ωB97X-D3(BJ) run on gaseous TeHI⁺, doublet, cation of: hydridoiodotellurium finished: ZPE = 0.193 eV